First-principles data

Task: estimate the HSE06 result for Cu substituting for Ga in Ba5Ga2Al3Sn in P-6m2 (1 in 6).
Answer: energy of substitution 0.94 eV

Q: What does r²SCAN+rVV10 give for a Ba_Sr center in cubic O6RuSr2Ti in Fm-3m, no. 225 (1 in every 8 substituted) (remark: doubtful: it includes the strain energy of another functional's geometry)?
A: The energy of substitution is 0.16 eV.

Q: What does LAK give for a B_Ge center in orthorhombic zinc germanium dinitride (1 in every 8 substituted) (remark: doubtful: it includes the strain energy of another functional's geometry)?
A: The energy of substitution is 1.42 eV.

Q: What does r2SCAN give for Sr substituting for Ba (site 2 of 2) in Ba2MnO3 in C2/c (1 in 8) (remark: not the ground state)?
A: The energy of substitution is -0.03 eV.

Q: What does r2SCAN give for a Cl_Te center (next to 2 Cd and 2 Zn) in tetragonal CdTe4Zn3 in P-4m2, no. 115 (1 in every 16 substituted)?
A: The energy of substitution is 0.67 eV.

Task: estimate the BEEF-vdW result for a Cd_Ga center in rhombohedral Au6Ba2GaZn in R-3m, no. 166 (1 in every 4 substituted) (remark: doubtful: it includes the strain energy of another functional's geometry).
Answer: energy of substitution 0.86 eV

Q: What does HSE06 give for an Au_Rh center in orthorhombic PtRh2Zr5 in Fmmm, no. 69 (1 in every 8 substituted)?
A: The energy of substitution is 0.95 eV.

Task: estimate the r2SCAN result for a Si_O center (site 4 of 4) in monoclinic lanthanum orthotantalate in P2_1/c, no. 14 (1 in every 16 substituted).
Answer: energy of substitution 8.09 eV

Task: estimate the r2SCAN result for a C_B center in tetragonal magnesium boronitride (Mg3BN3) in P4/mmm, no. 123 (1 in every 8 substituted).
Answer: energy of substitution 3.33 eV

Q: What does PET-MAD-S 1.6 (machine-learned potential) give for a P_Se center (next to 2 Ta and 1 W) in triclinic S3SeTaW in P1, no. 1 (1 in every 4 substituted) (remark: doubtful: it includes the strain energy of another functional's geometry)?
A: The energy of substitution is 1.30 eV.

Q: What does r2SCAN give for a Cu_Ru center in orthorhombic La3Ru in Pnma, no. 62 (1 in every 8 substituted)?
A: The energy of substitution is 0.74 eV.

Task: estimate the r²SCAN+rVV10 result for Ga substituting for Pt in CsHPtF6 in C2 (1 in 4).
Answer: energy of substitution -4.30 eV

Task: estimate the r²SCAN+SOC result for a Cd_Mg center in tetragonal LaMgY in I4mm, no. 107 (1 in every 9 substituted) (remark: doubtful: it includes the strain energy of another functional's geometry).
Answer: energy of substitution -0.51 eV

Q: What does MACE-MPA-0 (machine-learned potential) give for a Si_Al center in AuCu3-type uranium trialuminide (1 in every 24 substituted) (remark: not the ground state)?
A: The energy of substitution is -0.40 eV.

Task: estimate the HSE06 result for a Ni_Cu center in A-site-ordered perovskite Cu3NaO12V4 (1 in every 6 substituted).
Answer: energy of substitution -5.13 eV

Q: What does PBEsol give for a S_Se center in chalcopyrite copper aluminum selenide (1 in every 16 substituted)?
A: The energy of substitution is -0.44 eV.

Task: estimate the r²SCAN+SOC result for a Pt_Ru center in tetragonal IrRuSi2Sr in I-4m2, no. 119 (1 in every 5 substituted).
Answer: energy of substitution -0.49 eV

Task: estimate the HSE06 result for an Au_Cd center (site 1 of 3) in monoclinic Cd3SSe3Zn in Pm, no. 6 (1 in every 12 substituted) (remark: doubtful: it includes the strain energy of another functional's geometry).
Answer: energy of substitution 2.61 eV

Q: What does r2SCAN give for Pb substituting for In (site 3 of 3) in YIn6GaN8 in P-42m (1 in 12)?
A: The energy of substitution is 1.89 eV.

Q: What does LAK give for a Zr_Ta center (site 2 of 2) in rhombohedral MoO11Ta2W in R3m, no. 160 (1 in every 4 substituted) (remark: doubtful: it includes the strain energy of another functional's geometry)?
A: The energy of substitution is 1.43 eV.

Q: What does r2SCAN give for an Ag_Ta center in wolframite-type gallium orthotantalate in P2/c, no. 13 (1 in every 8 substituted)?
A: The energy of substitution is 13.20 eV.

Q: What does PBEsol give for an Y_La center (12-fold site) in tetragonal LaMgSn2 in I-42m, no. 121 (1 in every 8 substituted)?
A: The energy of substitution is 0.14 eV.

Task: estimate the HSE06 result for a Ti_Zn center in cubic spinel zinc gallium oxide (1 in every 4 substituted) (remark: doubtful: it includes the strain energy of another functional's geometry).
Answer: energy of substitution -0.83 eV

Q: What does r²SCAN+rVV10 give for a Pd_Co center in tetragonal Co2MgP2 in I4/mmm, no. 139 (1 in every 10 substituted)?
A: The energy of substitution is 0.72 eV.

Task: estimate the HSE06 result for a Hf_Zr center in rhombohedral Ag3S8Zr3 in R-3m, no. 166 (1 in every 6 substituted) (remark: doubtful: it includes the strain energy of another functional's geometry).
Answer: energy of substitution -0.10 eV

Task: estimate the rev-vdW-DF2 result for a Cd_Au center in cubic AuHfIn in F-43m, no. 216 (1 in every 16 substituted) (remark: doubtful: it includes the strain energy of another functional's geometry).
Answer: energy of substitution 2.32 eV

Q: What does PBEsol give for Ti substituting for Rh in L12 TaRh3 in Pm-3m (1 in 24)?
A: The energy of substitution is 0.20 eV.

Task: estimate the rMS-RPBEl result for Cd substituting for In (site 2 of 2) in Mg12PtIn3 in P4/mmm (1 in 6) (remark: doubtful: it includes the strain energy of another functional's geometry).
Answer: energy of substitution 0.09 eV

Q: What does r²SCAN+SOC give for a Hf_Ti center in tetragonal Al9NbTi2 in I4/mmm, no. 139 (1 in every 8 substituted) (remark: doubtful: it includes the strain energy of another functional's geometry)?
A: The energy of substitution is 0.12 eV.

Q: What does r²SCAN+D3(BJ) give for a Si_C center in trigonal CZn in P-3m1, no. 164 (1 in every 18 substituted)?
A: The energy of substitution is 3.19 eV.

Q: What does PET-MAD-S 1.6+D3(BJ) (machine-learned potential) give for Cd substituting for Sc (site 3 of 4) in YSc4InN6 in P3m1 (1 in 12)?
A: The energy of substitution is 5.71 eV.

Task: estimate the PBEsol result for a Zr_Ti center (13-fold site) in tetragonal CoRh3Ti4 in P4/mmm, no. 123 (1 in every 16 substituted).
Answer: energy of substitution 0.36 eV